Computed values

With r²SCAN+rVV10, we obtain for triclinic C11H6O4 [P-1, no. 2] an elastic stiffness constant C44 of 11.0 GPa, an elastic stiffness constant C55 of 9.9 GPa, an elastic stiffness constant C66 of 6.9 GPa, an elastic stiffness constant C14 of -2.4 GPa, an elastic stiffness constant C15 of -4.7 GPa and an elastic stiffness constant C16 of -1.1 GPa.

With r2SCAN meta-GGA, we obtain for tetragonal La8Si5Bi [I-4, no. 82] an elastic stiffness constant C11 of 96.2 GPa, an elastic stiffness constant C12 of 28.2 GPa, an elastic stiffness constant C13 of 28.0 GPa, an elastic stiffness constant C33 of 105 GPa, an elastic stiffness constant C44 of 26.1 GPa and an elastic stiffness constant C66 of 24.4 GPa.

Calculations on orthorhombic Ga2TaSbO8 [Cmmm, no. 65] with r2SCAN meta-GGA yield an elastic stiffness constant C11 of 569 GPa, an elastic stiffness constant C12 of 33.1 GPa, an elastic stiffness constant C13 of 116 GPa, an elastic stiffness constant C22 of 314 GPa, an elastic stiffness constant C23 of 185 GPa and an elastic stiffness constant C33 of 485 GPa.

Calculations on hexagonal Cu6ZnAl [P-6m2, no. 187] with r2SCAN meta-GGA yield an elastic stiffness constant C11 of 232 GPa, an elastic stiffness constant C12 of 135 GPa, an elastic stiffness constant C13 of 86.8 GPa, an elastic stiffness constant C33 of 277 GPa and an elastic stiffness constant C44 of 46.1 GPa.

With r2SCAN meta-GGA, we obtain for ZrTiCo2 [Fm-3m] an elastic stiffness constant C11 of 243 GPa, an elastic stiffness constant C12 of 91.7 GPa and an elastic stiffness constant C44 of 66.3 GPa.

With r²SCAN+rVV10, we obtain for rhombohedral PtO2 [R-3m, no. 166] an elastic stiffness constant C11 of 378 GPa, an elastic stiffness constant C12 of 111 GPa, an elastic stiffness constant C13 of 33.3 GPa, an elastic stiffness constant C33 of 62.6 GPa, an elastic stiffness constant C44 of 16.3 GPa and an elastic stiffness constant C14 of -3.3 GPa.

Calculations on monoclinic SnIrS4 [P2/m, no. 10] with r²SCAN+rVV10 yield an elastic stiffness constant C46 of 0.0 GPa.

Calculations on trigonal SrLaZn2Si2 [P-3m1, no. 164] with r2SCAN meta-GGA yield an elastic stiffness constant C11 of 157 GPa, an elastic stiffness constant C12 of 29.7 GPa, an elastic stiffness constant C13 of 32.3 GPa, an elastic stiffness constant C33 of 102 GPa, an elastic stiffness constant C44 of 42.8 GPa and an elastic stiffness constant C14 of -0.3 GPa.

With r2SCAN meta-GGA, we obtain for cubic DyNi4Cd [F-43m, no. 216] an elastic stiffness constant C11 of 224 GPa, an elastic stiffness constant C12 of 110 GPa and an elastic stiffness constant C44 of 77.5 GPa.

With r2SCAN meta-GGA, we obtain for tetragonal HfNbC2 [P4/mmm, no. 123] an elastic stiffness constant C11 of 545 GPa, an elastic stiffness constant C12 of 164 GPa, an elastic stiffness constant C13 of 120 GPa, an elastic stiffness constant C33 of 610 GPa, an elastic stiffness constant C44 of 191 GPa and an elastic stiffness constant C66 of 237 GPa.

Calculations on tetragonal Zr4NbTe4 [I4/m, no. 87] with r2SCAN meta-GGA yield an elastic stiffness constant C11 of 91.1 GPa, an elastic stiffness constant C12 of 80.1 GPa, an elastic stiffness constant C13 of 38.6 GPa, an elastic stiffness constant C33 of 123 GPa, an elastic stiffness constant C44 of 47.7 GPa and an elastic stiffness constant C66 of 35.4 GPa.

Calculations on orthorhombic Sc5TiNi6 [Immm, no. 71] with r2SCAN meta-GGA yield an elastic stiffness constant C44 of 43.3 GPa, an elastic stiffness constant C55 of 45.3 GPa and an elastic stiffness constant C66 of 46.7 GPa.